Ga2ZnMgBa [F222, No. 22] was studied in optB88-vdW (remark: doubtful: it includes the strain energy of another functional's geometry), where its ΔHf equals -0.42 eV per atom. Within GFN1-xTB (tight binding), B4P3Bi [Amm2, No. 38] is found to have a ΘD (elastic) of 614.2 K.